According to HSE06-D3(BJ)//r²SCAN+rVV10, the etch step Br2(g) → Br (held as an anion, near the surface but with no covalent bond to it) + Br (on the site's own Si and its neighbour Si), with the surface's Si-Si (the named bond) parted (the first reaction of Br2 near the Si-Si chain bond of (*Si)(*SiH)SiBr2; once the site has reacted with 1 HBr) on hydrogen-terminated silicon (110) with one Si-H bond per top-layer atom (1.25 nm² cell) (remark: not checked against measurements) has an adsorption energy E_ads before reaction (negative = exothermic) of -0.42 eV and an energy of reaction (infinitely separated reactants to product) of -0.17 eV. At the HSE06-D3(BJ)//r²SCAN+rVV10 with a CCSD(T) cluster correction level, the etch step (*O)SiCl3 + Cl2(g) → *OCl + SiCl4(g) (Cl2 breaking the last Si-O back bond; once the site has reacted with 2 HCl) on low-cristobalite SiO2(101) surface with 4.9 Cl per 100 Å² (1.63 nm² cell) (remark: not checked against measurements) shows an adsorption energy E_ads before reaction (negative = exothermic) of -0.27 eV, a ΣE(isolated products) − ΣE(isolated reactants) of 1.55 eV, a final-state energy relative to the separated reactants (products still adsorbed) of 1.21 eV and an energy required to desorb the volatile reaction product of 0.34 eV.